Simulation summary

Th diffusion along the coherent interface of Ir(111) with Ru(0001), 1:1 surface unit cells, twist angle 0°, in-plane strain in Ru of 0.5% and 0.5% | DFT (PBEsol) (remark: the same calculation in r2SCAN missed its lab check; an idealized interface) | energy of the substitutional Th above the most stable state of Th there: 0.00 eV | energy of the pair of substitutional Th and a vacancy on Ir sites above the most stable state of Th there: 0.72 eV